the gas-phase insertion CoCl2 + SiH2 → Co(SiH2Cl)Cl
functional: ωB97X-D3(BJ)
length of the first reactant's cobalt–chlorine bond undergoing reaction: 2.09 Å
Co–Cl Mayer bond order in the first reactant (reacting bond): 1.13
Hirshfeld charge q_Co in reactant 1: 0.44 e